DFT results

compound, space group, system, functional, result
LiBe₂AlTe₄, "I4̄, No. 82", carriers: holes, "PBEsol, with HSE06's band energies", "hole mobility from full matrix elements, along the best axis 180 cm²/(V s); hole mobility in the basal plane, where the crystal is tetragonal, trigonal or hexagonal 180 cm²/(V s); hole mobility along c, where the crystal is tetragonal, trigonal or hexagonal 180 cm²/(V s); weighted hole mobility, the mobility times the density-of-states mass to the power 3/2 110 cm²/(V s); momentum relaxation time of holes 56 fs; size of the Seebeck coefficient with 10¹⁸ holes per cm³, by that model 410 μV/K"
6R-PbI2, R-3m, carriers: holes, "PBEsol, with HSE06's band energies", "hole mobility from full matrix elements, along the best axis 25 cm²/(V s); hole mobility in the basal plane 21 cm²/(V s); hole mobility along c, where the crystal is tetragonal, trigonal or hexagonal 25 cm²/(V s); weighted hole mobility, the mobility times the density-of-states mass to the power 3/2 11 cm²/(V s); momentum relaxation time of holes 9 fs; size of the Seebeck coefficient with 10¹⁸ holes per cm³, by that model 420 μV/K"
aurous chloride, "P4₂/ncm, No. 138", carriers: holes, "PBEsol, with HSE06's band energies", "hole mobility from full matrix elements, along the best axis 47 cm²/(V s); hole mobility in the basal plane, where the crystal is tetragonal, trigonal or hexagonal 47 cm²/(V s); hole mobility along c, where the crystal is tetragonal, trigonal or hexagonal 5 cm²/(V s); weighted hole mobility, the mobility times the density-of-states mass to the power 3/2 120 cm²/(V s); momentum relaxation time of holes 16 fs; size of the Seebeck coefficient with 10¹⁸ holes per cm³, by that model 610 μV/K"
NaBeN, P-6m2, carriers: holes, "PBEsol, with HSE06's band energies", "hole mobility from full matrix elements, along the best axis 26 cm²/(V s); hole mobility in the basal plane, where the crystal is tetragonal, trigonal or hexagonal 26 cm²/(V s); hole mobility along c, where the crystal is tetragonal, trigonal or hexagonal 1 cm²/(V s); weighted hole mobility, the mobility times the density-of-states mass to the power 3/2 120 cm²/(V s); momentum relaxation time of holes 11 fs; size of the Seebeck coefficient with 10¹⁸ holes per cm³, by that model 620 μV/K"
KLiTe, "P4/nmm, No. 129", carriers: holes, "PBEsol, with HSE06's band energies", "hole mobility from full matrix elements, along the best axis 18 cm²/(V s); hole mobility in the basal plane, where the crystal is tetragonal, trigonal or hexagonal 18 cm²/(V s); hole mobility along c, where the crystal is tetragonal, trigonal or hexagonal 0 cm²/(V s); weighted hole mobility, the mobility times the density-of-states mass to the power 3/2 25 cm²/(V s); momentum relaxation time of holes 6 fs; size of the Seebeck coefficient with 10¹⁸ holes per cm³, by that model 520 μV/K"